Simulation summary

Crystal & System & Method & Remark & Result \\
\hline
gas-phase reaction CH3CCC(CH3)O → CH3CCCO + CH3 & - & r2SCAN-D4//PBE0-D3(BJ) & - & heat of reaction, ΔH, at 298 K 303.3 kJ/mol \\
180° wall with an (010) wall plane in the polar o-phase (Pca2_1) of HfO2 & with the tetragonal pattern reversed and the polar layers in register, which is locally Pbca, strained across the polar axis by -3% along a and 0% along b & r2SCAN+rVV10 & not checked against measurements & domain wall formation energy per unit area -59.8 mJ/m²; energy barrier for rigid translation of the entire wall by one step, O crossing the cation plane 251.1 mJ/m²; field that removes the barrier for the whole wall to move at 0 K (with oxygen crossing the cation plane) 16 MV/cm; polarization step across the DW, with oxygen crossing the cation plane 135.3 μC/cm2; expansion normal to the domain wall -2 pm \\
beta-Si3N4 & gold on the silicon site, net spin 0 μB at charge -1 and 1 μB at charge -2, in a metastable form at charge -2 & HSE06 & the spin is unsure & generalised configuration coordinate offset ΔQ between the -1 and -2 charge states 1.58 amu^½ Å; largest single-atom relaxation between charge states -1 and -2 0.12 angstrom \\
amorphous In-Zn-O (In:Zn = 1:1) containing one interstitial O2 molecule & at a site beside a void where it rests at charge 0 as a triplet O2 molecule, with O bonded to no metal, and O bonded to no metal, Fermi level at the conduction band minimum, against O2 gas & HISS & a learned potential made the glass; not checked against measurements, and a related check on crystals missed; without dispersion; one site in one model & E_form, charge state 0 0.86 eV; E_form, charge state -1 0.53 eV; E_form, charge state -2 -0.18 eV \\
a-HfO2/a-InGaZnO4 interface with a nearby oxygen vacancy & 2.7 Å into the amorphous InGaZnO4 from interface 1, at a site bonded to 1 Ga + 1 In + 1 Zn & HSE06 & one site in one model; a metastable level; the glass itself may hold the carrier; this method missed its lab check; includes rebonding & vertical trap level ET − EV(a-InGaZnO4) for charge +1 → 0 3.37 eV; Franck-Condon relaxation energy in charge state 0 after the vertical transition from +1 0.91 eV; vertical trap level ET − EV(a-InGaZnO4) for charge 0 → +1 1.19 eV; Franck-Condon relaxation energy in charge state +1 after the vertical transition from 0 1.27 eV; mass-weighted structural difference between the equilibrium geometries in charge states +1 and 0 8.6 amu^½ Å \\
single Li atom on freestanding monolayer 1H-WS2 with one W and its six coordinating S atoms removed & - & HSE06+rVV10 on r2SCAN+rVV10 geometries & the same calculation in r2SCAN+rVV10 missed its lab check; the empty opening is metastable & binding energy at the most stable site, relative to the free atom (positive = bound) 3.67 eV; transition-state energy for penetration relative to the free atom -3.67 eV; lowest-energy-site energy with respect to an adatom on the pristine monolayer -2.25 eV; energy change from an adatom on the pristine sheet to the transition state for crossing the sheet -2.25 eV \\
Y-doped, O-deficient tetragonal Hf0.5Zr0.5O2 (P42/nmc) with Y on 6.25% of cation sites and compensating vacancies on 1.56% of O sites & clamped to the polar phase's (111) plane at +2% biaxial strain, in its own lowest orientation, one quasi-random Hf15Zr15Y2O63 cell & HSE06 on r2SCAN+rVV10 geometries & not checked against measurements; the tetragonal cell is distorted, and is tetragonal only on average & calculated bandgap energy (counting any defect levels) 5.48 eV \\
the reaction SiI3CH3* → SiI2CH3* + I* on Si-terminated ZrSi2(021) (axes c < a < b) & - & r2SCAN+rVV10//rev-vdW-DF2 & the same calculation in rev-vdW-DF2 missed its lab check & activation energy from the adsorbed reactant 0.18 eV; transition-state energy referenced to the vapour-phase reactant -0.57 eV \\